Computed values

Q: What does SevenNet-0 (machine-learned potential) give for the tantalum tungsten molybdenum nitride TaWMoN₃ (R3, rhombohedral)?
A: The ΔHf is -0.52 eV atom⁻¹.

Q: What does DFT-PBE give for the barium titanium tin sulfide BaTi₂SnS₆ (P4/mmm, tetragonal) (remark: doubtful: it includes the strain energy of another functional's geometry)?
A: The ΔHf is -1.14 eV atom⁻¹.

Q: What does DFT-PBEsol give for InGa₂As₂Bi (P3m1, trigonal)?
A: The ΔHf is -0.12 eV atom⁻¹.

Q: What does SevenNet-l3i5 (machine-learned potential) give for SnGe₂Te₃ (I4/mmm, tetragonal)?
A: The ΔHf is -0.13 eV atom⁻¹.

Task: estimate the DFT-PBEsol result for Ruddlesden-Popper ZrBa₂O₄ (remark: doubtful: it includes the strain energy of another functional's geometry).
Answer: ΔHf -3.18 eV atom⁻¹

Q: What does DFT-PBE give for ordered Zr₀.₅Ti₀.₅Mn₂ (P3̄m1, trigonal)?
A: The ΔHf is -0.21 eV atom⁻¹.

Task: estimate the PBE+D3(BJ) result for the zirconium tantalum selenide Zr₃TaSe₈ (P2/m, monoclinic).
Answer: ΔHf -1.20 eV atom⁻¹

Q: What does DFT-PBE give for the Ta-Ti-Al compound TaTiAl₂ (I4/mmm, tetragonal)?
A: The ΔHf is -0.33 eV atom⁻¹.

Task: estimate the PBE+D3(BJ) result for the tin copper oxide Sn₃CuO₄ (P4mm, tetragonal).
Answer: ΔHf -1.09 eV atom⁻¹

Q: What does PBE+D3(BJ) give for PbSnPBi (R3m, rhombohedral)?
A: The ΔHf is 0.17 eV atom⁻¹.

Q: What does PBE+U give for the europium silver telluride EuAg₂Te₂ (Pnma, orthorhombic)?
A: The ΔHf is -0.86 eV atom⁻¹.

Q: What does MS2 give for ordered PbSi₁.₅Ge₁.₅C (Imm2, orthorhombic) (remark: doubtful: it includes the strain energy of another functional's geometry)?
A: The ΔHf is 0.42 eV atom⁻¹.

Task: estimate the DFT (LDA) result for the manganese iron selenide MnFe₅Se₆ (P3̄m1, trigonal).
Answer: ΔHf -0.19 eV atom⁻¹

Q: What does PBE+U give for VNa₃Ge₂O₇ (P6₃/mmc, hexagonal)?
A: The ΔHf is -2.09 eV atom⁻¹.

Task: estimate the MACE-MPA-0 (machine-learned potential) result for the Fe-Co-Pd compound Fe₄Co₃Pd (Cmmm, orthorhombic).
Answer: ΔHf -0.01 eV atom⁻¹

Q: What does DFT-PBEsol give for ordered InAl₀.₅Ga₀.₅O₃ (Imm2, orthorhombic)?
A: The ΔHf is -2.01 eV atom⁻¹.

Q: What does DFT-PBE give for the hafnium tungsten vanadium silicide HfWV₂Si₄ (Pm, monoclinic)?
A: The ΔHf is -0.35 eV atom⁻¹.

Task: estimate the DFT-PBE result for ordered Hf₀.₅Zr₀.₅N (P6̄m2, hexagonal).
Answer: ΔHf -1.71 eV atom⁻¹

Task: estimate the MS2 result for a sheet of BiSbSe3.
Answer: ΔHf -0.28 eV atom⁻¹

Task: estimate the DFT-r2SCAN result for the Mo-Ru-Cu-Al compound Mo₂RuCuAl₈ (Pmm2, orthorhombic).
Answer: ΔHf -0.16 eV atom⁻¹

Q: What does DFT-PBE give for FeTeSe (Pmn2₁, orthorhombic)?
A: The ΔHf is -0.12 eV atom⁻¹.

Q: What does DFT-PBE give for A15 V3Ir (Pm-3n)?
A: The ΔHf is -0.51 eV atom⁻¹.

Q: What does MACE-MPA-0 (machine-learned potential) give for the sodium lanthanum hafnium sulfide NaLaHf₂S₆ (Amm2, orthorhombic)?
A: The ΔHf is -1.54 eV atom⁻¹.

Q: What does DFT-r2SCAN give for the lithium bismuth chromium oxide LiBiCr₄O₈ (Imm2, orthorhombic) (remark: doubtful: it includes the strain energy of another functional's geometry)?
A: The ΔHf is -2.17 eV atom⁻¹.